First-principles data

With r²SCAN+rVV10, we obtain for Mo substituting for Ti (site 2 of 2) in ZrTi4N5 in C2/m (1 in 12) an electronic density of states near the Fermi level (within about 0.4 eV) of 0.390 states/eV per atom.
With r²SCAN+rVV10, we obtain for Mn substituting for Zr in B2 ZrRu in Pm-3m (1 in 16) an electronic density of states near the Fermi level (within about 0.4 eV) of 0.278 states/eV per atom, a spin polarization around the Fermi energy of 6.33 %, a total spin moment m_s of the cell of 4.752 Bohr magnetons and a largest atomic spin magnetic moment of 4.152 Bohr magnetons.
Calculations on Ir3O8W in R-3, rhombohedral with optB88-vdW yield an electronic density of states near the Fermi level (within about 0.4 eV) of 0.317 states/eV per atom.
Calculations on Mo incorporated on the Nb sublattice (MoNb) in hexagonal niobium diboride (1 in 8) with DFT-LDA yield an electronic density of states near the Fermi level (within about 0.4 eV) of 0.336 states/eV per atom.
Calculations on a neutral vacant Zn site (VZn) in AgPt2Zn in Pmmm, orthorhombic (under +1% of biaxial strain in the (100) plane ({100} on the underlying tetragonal axes), 32-atom cell) with GGA-PBE yield an electronic density of states near the Fermi level (within about 0.4 eV) of 0.447 states/eV per atom.
Calculations on W substituting for Sc in B2 ScAl in Pm-3m (1 in 16) with GGA-PBEsol yield an electronic density of states near the Fermi level (within about 0.4 eV) of 0.673 states/eV per atom.
With GGA-PBEsol, we obtain for Bi incorporated on the Si sublattice (BiSi) in CGe3Si4 in P-43m, cubic (1 in 16) an electronic density of states near the Fermi level (within about 0.4 eV) of 0.169 states/eV per atom.
Calculations on S incorporated on the Sb sublattice (SSb) (next to 6 Au and 3 Ca) in Au3Ca3PSb2 in P-6, hexagonal (8.33% S) with r2SCAN meta-GGA yield an electronic density of states near the Fermi level (within about 0.4 eV) of 0.119 states/eV per atom.
Calculations on Ge4PdPt7Si4 in Cm, monoclinic with r2SCAN meta-GGA yield an electronic density of states near the Fermi level (within about 0.4 eV) of 0.235 states/eV per atom.
With GGA-PBE, we obtain for In incorporated on the W sublattice (InW) in PtS3TeW in P3m1, trigonal (1 in 4) an electronic density of states near the Fermi level (within about 0.4 eV) of 0.666 states/eV per atom.
With r²SCAN+rVV10, we obtain for a neutral vacant S site (VS) (site 1 of 4) in Mo3S8Ta in Pmm2, orthorhombic (24-atom cell) an electronic density of states near the Fermi level (within about 0.4 eV) of 0.288 states/eV per atom.
With GGA-PBE, we obtain for a neutral vacant Mo site (VMo) (site 2 of 2) in Mo3N4W in P-3m1, trigonal (32-atom cell) an electronic density of states near the Fermi level (within about 0.4 eV) of 0.383 states/eV per atom.
With WC, we obtain for P incorporated on the Ge sublattice (PGe) in CGePb2 in P-4m2, tetragonal (12.5% P) an electronic density of states near the Fermi level (within about 0.4 eV) of 0.288 states/eV per atom.
With r²SCAN+SOC, we obtain for neutral Ag on the Zn site (AgZn) in AgCuPtZn in Pmm2, orthorhombic (32-atom cell) an electronic density of states near the Fermi level (within about 0.4 eV) of 0.310 states/eV per atom.
With r2SCAN meta-GGA, we obtain for a neutral Cu-on-Se antisite in CuSe2 in Pnnm (24-atom cell) an electronic density of states near the Fermi level (within about 0.4 eV) of 0.472 states/eV per atom.
With PBE+D3(BJ), we obtain for Ta substituting for Hf in HfNbSnS6 in P3m1 (1 in 4) an electronic density of states near the Fermi level (within about 0.4 eV) of 0.298 states/eV per atom.